## PdAu2F6 (P-1)
r2SCAN with spin–orbit coupling results
remark: The undoped crystal's own electrons and holes change the coefficient by 10 μV/K or more up to 10²⁰ per cm³ at 600 K and up to 10²¹ at 900 K, and the second set's often at heavier doping and lower temperature too. Those values, of which some even have their sign reversed, hang on the gap, and on giving electrons and holes the same relaxation time. r2SCAN usually makes a gap too narrow. HSE06 gives these bands a gap of 1.90 eV; The holes are so heavy that they may hop rather than move in bands, which the calculation assumes
undoped electrical conductivity normalised by relaxation time τ (third principal axis, 300 K): 9e-05 ×10¹⁸ per Ω m s
undoped electrical conductivity normalised by relaxation time τ (third principal axis, 600 K): 0.026 ×10¹⁸ per Ω m s
undoped electrical conductivity normalised by relaxation time τ (third principal axis, 900 K): 0.17 ×10¹⁸ per Ω m s

## TlSmSe2 (R-3m, No. 166)
r2SCAN with spin–orbit coupling results
intrinsic a-axis conductivity normalised by the relaxation time τ at 900 K: 0.0021 ×10¹⁸ per Ω m s
relaxation-time-normalized electrical conductivity of the undoped crystal parallel to the c axis at 900 K: 0.0024 ×10¹⁸ per Ω m s